DFT results

structure consisting of two bcc Mo(110) leads separated by 7 monolayers of bcc Ta(110), listed from the bottom up, strained by up to 3.1%, close-packed rows parallel by RPBE (remark: the same calculation in r2SCAN missed its lab check; an idealized interface) -> adhesion energy per unit area between the Ta and the upper Mo 5.24 J/m^2
4H-SiC (P6_3mc), F_i-V_Si, 4H polytype, charge -2, spin 1/2, on the quasi-cubic site of Si, about Cs symmetry, nucleus: Si with 4 C at 1.86 to 1.89 Å, 4.55 Å from the atom with the most spin, mean of 2 alike by DD-PBE0 on HSE06 geometries (remark: rough, as it's sensitive to the k-mesh; the isotropic part lacks core polarization) -> ²⁹Si a_iso -1.49 MHz, A_dip(²⁹Si) (A∥ = A_iso + 2A_dip) -1.69 MHz
oxidation of the Ga–As bond in the GaAs cluster model Ga(OH)2(H2O)-AsH2 by H2O2 in aqueous solution, 2 further explicit waters, etchant at 1 mol/L, multistep oxidation by ωB97M-V/SMD//B3LYP-D4 (remark: this method missed its lab check; includes the metal's uptake of water; the metal may hold too few waters) -> electronic energy of the reactant complex relative to the isolated reactants -67.0 kJ mol⁻¹, electronic energy of the intermediate relative to the separated reactants (with the bond whole and no new group other than water on the metal after the oxidant has split) -341.9 kJ/mol, electronic energy of the second transition state relative to the separated reactants (Ga-O forms and Ga-As breaks) -324.2 kJ/mol, ΔE_el(separated reactants → product complex) -373.8 kJ mol⁻¹
Hf0.5Zr0.5O2 in the tetragonal P42/nmc structure with Y replacing 6.25% of the cations, charge-balanced by vacancies on 1.56% of the O sites, clamped to the polar phase's (111) plane at +3% biaxial strain, in its own lowest orientation, one quasi-random Hf15Zr15Y2O63 cell by LDA (remark: not checked against measurements; the tetragonal cell is distorted, and is tetragonal only on average) -> shortest pseudocubic lattice parameter 5.084 Å, intermediate axis length of the pseudocubic unit cell 5.090 Å, longest pseudocubic axis 5.188 Å
the aqueous oxidation of the Si-Si bond of Si(OH)2-Si on an edge of a ten-atom cage cut from silicon and capped with H, as on a (100) face (a cluster model of silicon) by H2O2, 3 further explicit waters, etchant at 1 mol/L, multistep oxidation by r2SCAN-D4/SMD//B3LYP-D4 (remark: this method missed its lab check; in ωB97M-V/SMD it lies below a neighboring minimum, so is no barrier from that side) -> Gibbs energy of activation for TS1 measured from the separated reactants (Si-O formation and H transfer, 25 °C) 51.6 kJ mol⁻¹
WSi2 (I4/mmm), C11b structure, in compression along [110], other stresses relaxed by r2SCAN -> Si–Si bond length (most elongated bond, 10% compressive strain) 2.683 Å, Si–Si bond length (most elongated bond, 12% compressive strain) 2.722 Å, Si–Si bond length (most elongated bond, 14% compressive strain) 2.771 Å
clean TiN(100) versus NH2/NH-terminated amorphous Si3N4 (4.3 and 4.3 nm⁻², respectively), initial uptake of MoF6 after the inhibitor butanethiol (100 Pa; a layer with a one-molecule gap in each cell wherever it stays), precursor at 10 Pa by transition-state theory on optB88-vdW//r2SCAN+rVV10 (no better than guessing on published processes) (remark: r2SCAN+rVV10 missed its lab check on sticking probabilities; first steps on ideal surfaces, not a film's selectivity; one patch of a glass that a learned potential made; the limits are for a further step that takes 1 s or no time; the slab has a lower form; this approach missed its lab check on selectivity; uptake on TiN(100) is rough) -> lower limit of log10(uptake rate on TiN(100) / uptake rate on Si3N4) at 550 °C 1.1, upper limit of the common logarithm of the ratio of the uptake rate on the (100) surface of TiN to that on Si3N4 at 550 °C 2.1
Al5Mo (R-3c), r2SCAN structure by r2SCAN + Boltzmann transport with a constant mean free path (remark: this method missed its lab check) -> ordinary R_H (B ∥ a, B → 0, 295 K) -3.77 ×10⁻¹⁰ m³/C, R_H (ordinary, B → 0, B ∥ c, T = 295 K, negative if electron-like) -3.62 ×10⁻¹⁰ m³/C, direction-averaged ordinary low-field Hall coefficient R_H at 295 K (negative for electrons) -3.72 ×10⁻¹⁰ m³/C
CoSi2, (553) facet, fluorite structure, unreconstructed, terrace ending in a whole Si-Co-Si layer, vicinal to (111), lowest-energy edge termination in PBEsol at midway chemical potentials, whose least coordinated atom is Co with 6 neighbours, stoichiometric by RPBE on rescaled PBEsol geometries (remark: not checked against measurements) -> γ_surf 1.47 J/m^2
amorphous In-Ga-Zn-O (In:Ga:Zn = 1:1:2), O atom (bonded to 1 In, 2 Ga and 1 Zn; 2.84 Å from the defect) at interstitial H (charge -1; as H on metal; nearest metals Ga at 1.6 Å, Zn at 1.9 Å, Zn at 2.3 Å, In at 3.0 Å and Zn at 3.2 Å) by LAK on r2SCAN geometries (remark: such values missed their lab check; a learned potential made the glass; usually not the lowest form at this charge; includes a lasting rearrangement of the glass) -> ¹⁷O quadrupole coupling constant (C_Q) 3.20 MHz
gas-phase dissociation Ir(Me-amd)(C2H4)2⁺ → Ir(C2H4)2⁺ + Me-amd, Me-amd: N,N'-dimethylacetamidinato by ωB97M-V//ωB97X-D3(BJ) (remark: not checked against measurements; a ground state's spin is unsure) -> D(0 K) 4.43 eV
bare monoclinic HfO2(-111), surface Hf atom (bonded to 5 O, and to F of the adsorbate; 1.1 Å below the adsorbate-free surface's top heavy atom) beside reacted F2 (split into 2 × F (on Hf)), coverage 0.76 per nm² by PBEsol ΔSCF on r2SCAN+rVV10 geometries (remark: its lab check passed, but had no case like this; other products may be lower; less sure for a transition metal in a compound) -> Hf 4f7/2 relative binding energy (substrate line set to zero) 0.22 eV
Dy-doped wurtzite GaN with Dy on 8.33% of cation sites, stress-free, one quasi-random Ga44Dy4N48 cell by HSE06 (remark: not checked against measurements) -> a-axis length 3.240 Å, cell length c 5.218 Å
5-layer stack of MoS2 in AbA BcB CaC BcB AbA stacking, sites lettered from the bottom, anions in capitals by r2SCAN+rVV10 -> unit-cell parameter frozen at the single-layer value 3.171 Å, out-of-plane potential difference (top minus bottom, in vacuum) 0.0 mV, out-of-plane polarization P_2D (positive upward) 0.000 pC/m
the reaction Mo(C6H6)2* → Mo(C6H6)* + C6H6* on Mo(110) precovered with 4.6 H per nm², 1.75 nm² cell by optB88-vdW//rev-vdW-DF2 (remark: the same calculation in rev-vdW-DF2 missed its lab check on clean surfaces' barriers; a lower path, on which other bonds change too, may exist; the path may rise further; any barrier to entering the layer is left out; only an estimate, as no saddle converged) -> transition-state energy relative to the gas-phase reactant -0.68 eV
Ge-substituted Pca2₁ Hf0.5Zr0.5O2, 6.25% of cation sites, (111) film at +1% biaxial strain, one quasi-random Hf15Zr15Ge2O64 cell, single domain, axis 1 the long one and 3 along the polarization as counted from fluorite by r2SCAN (remark: not checked against measurements) -> C11 228 GPa, C22 371 GPa, C33 370 GPa, C23 124 GPa, C13 55 GPa, C12 90 GPa
Sb adatom defect in free-standing monolayer WS2 (2H phase) by dielectric-dependent range-separated hybrid r2SCAN (remark: a charge is only barely stable) -> most stable charge state for E_F at midgap 0.00 e, highest stable charge state 1 e, most negative stable charge state -1 e
Ni2Ga3 (P-3m1) by r2SCAN (remark: not checked against measurements) -> ħ²ω_p² (Drude, E ∥ a) 35.3 eV², squared Drude plasma frequency (ħω_p)² along c 21.2 eV²
gas-phase dissociative ionization e⁻ + Zr(NMe2)(OH)3 → Zr(NMe2)(OH)2 + OH⁺ + 2 e⁻ by ωB97M-V//ωB97X-D3(BJ) (remark: not checked against measurements) -> 0 K thermochemical threshold energy 18.33 eV
SiF2/Ir(111) by detailed balance with unit sticking on rev-vdW-DF2 (remark: this method missed its lab check on binding energies) -> log10 of the rate constant for desorption in s⁻¹ at 200 °C -15.7, log10 of the rate constant for desorption in s⁻¹ at 300 °C -10.1, log10 of the rate constant for desorption in s⁻¹ at 400 °C -6.1
transition-state structure for B diffusing into Al3Sc(111) (Al/Sc termination), 1.1 B atoms/nm², between its most stable site on the surface and that up to 2.15 Å deep by rev-vdW-DF2 -> maximum host-atom displacement Δr_max 1.27 Å, lattice distortion energy of the host 1.09 eV
gaseous B(SiH3)2, name: bis(silyl)boron by binary-encounter-Bethe (BEB) theory on Hartree-Fock orbitals with an ωB97M-V threshold (remark: not checked against measurements) -> total ionization cross section at an incident electron energy of 8 eV 0.0889 Å², total ionization cross section at an incident electron energy of 10 eV 0.447 Å², total ionization cross section at an incident electron energy of 12 eV 0.807 Å², total ionization cross section at an incident electron energy of 15 eV 2.21 Å², total ionization cross section at an incident electron energy of 20 eV 5.05 Å², total ionization cross section at an incident electron energy of 30 eV 8.78 Å²
BaCu2Sb2 (P4/nmm), r2SCAN structure by PBEsol + Boltzmann transport with a constant mean free path (remark: not checked against measurements) -> three-axis average of the transverse orbital MR at a field-mean free path product of 100 T nm 3.5 %, three-axis average of the transverse orbital MR at a field-mean free path product of 1000 T nm 96 %, relative resistivity change from orbital motion in a longitudinal magnetic field, averaged over three axes at Bℓ = 100 T nm 0.89 %, relative resistivity change from orbital motion in a longitudinal magnetic field, averaged over three axes at Bℓ = 1000 T nm 11 %
YRh2Ge2 (I4/mmm), r2SCAN structure by LAK + Boltzmann transport with a constant mean free path (remark: the same calculation in r2SCAN missed its lab check; a component's sign depends on the scattering that is assumed) -> ordinary R_H (B ∥ a, B → 0, 295 K) 4.81 ×10⁻¹⁰ m³/C, R_H (ordinary, B → 0, B ∥ c, T = 295 K, negative if electron-like) 0.469 ×10⁻¹⁰ m³/C, direction-averaged ordinary low-field Hall coefficient R_H at 295 K (negative for electrons) 3.36 ×10⁻¹⁰ m³/C
tetragonal BaTiO3 (P4mm), Ni_Ba defect by DD-RSH-CAM (remark: the perfect host is probably unstable at 0 K; this method missed its lab check) -> maximum stable charge state 1 e, lowest stable charge state -2 e
amorphous In-Ga-Zn oxide (In:Ga:Zn = 1:3:2), Ga atom (bonded to 4 O; 3.00 Å from the defect) at interstitial H (charge +1; as a hydroxyl; nearest metals Zn at 2.4 Å, In at 2.4 Å, Zn at 2.5 Å, Zn at 2.7 Å and Zn at 2.7 Å) by r2SCAN (remark: not checked against measurements; a learned potential made the glass; without the cell's charged background, about 0.2 eV higher per unit of positive charge; with the core hole its sign may differ) -> Ga 1s binding energy shift in the initial-state approximation, relative to the Ga mean in the pristine film -0.16 eV, Ga 1s binding energy shift in the initial-state approximation, relative to the same atom without the defect 0.08 eV
an isolated pair of neutral Si and Hf atoms, lowest electronic state found, the interaction energy over the bare nuclei's repulsion by scalar-relativistic r2SCAN (remark: not checked against measurements; lacks spin-orbit coupling, which matters here) -> screening function of the repulsive pair potential at 0.9 Å 0.0113, screening function of the repulsive pair potential at 1 Å 0.00806, screening function of the repulsive pair potential at 1.1 Å 0.00565, screening function of the repulsive pair potential at 1.2 Å 0.00392, screening function of the repulsive pair potential at 1.3 Å 0.00270, screening function of the repulsive pair potential at 1.4 Å 0.00185
NiAl (Pm-3m), Fe_Ni defect by optB86b-vdW on r2SCAN geometries -> magnetic moment on the Fe atom 0.53 Bohr magnetons
ZB AlN:Zn,O (2.08% of cations replaced by Zn, 2.08% of anions by O), stress-free, one quasi-random Al47ZnN47O cell by r2SCAN+rVV10 (remark: not checked against measurements) -> a-axis length 4.368 Å
1:1 reaction of aqueous [MoO4]²⁻ with dissolved C2H4O2 yielding [MoO3(C2H3O2)(OH)]²⁻, ligand, in any protonation state: acetate by r2SCAN-D4/SMD//B3LYP-D4 with 12 explicit outer waters (remark: not checked against measurements, and ωB97M-V/SMD's mean absolute error on binding constants is 1.8 log units; a species often fell apart among outer waters) -> log K_eq at 25 °C -3.1
gas-phase dissociation WCl5(NCMe) → WCl5 + MeCN, NCMe: acetonitrile by r2SCAN-D4//ωB97X-D3(BJ) (remark: not checked against measurements) -> D_0 0.86 eV
gas-phase reaction SiHCl3 + HF → SiFCl3 + H2 by r2SCAN-D4//PBE0-D3(BJ) (remark: not checked against measurements; the barrier from the reactants' complex may be much higher) -> ΔH‡ (298 K), one step, relative to separated reactants 120.1 kJ mol⁻¹